Simulation summary

1. NiMgSc3 (P21/m): r²SCAN scandium 3d density of states at the Fermi energy per eV per scandium atom 0.79, nickel 3d density of states at the Fermi energy per eV per nickel atom 0.25
2. Ni8Ge2Si (Immm): r²SCAN nickel 3d density of states at the Fermi energy per eV per nickel atom 0.44, germanium 4s density of states at the Fermi energy per eV per germanium atom 0.033, germanium 4p density of states at the Fermi energy per eV per germanium atom 0.20, silicon 3p density of states at the Fermi energy per eV per silicon atom 0.23